compound; symmetry; method; result; measured
gallium(III) nitride; -; HSE06@PBE; theoretical minimum direct energy gap 2.929 eV; band gap 3.5 eV (hexagonal, 0 K)
NaCoO2; Pmmn; PBEsol; highest spin moment of any atom 1.520 μ_B; -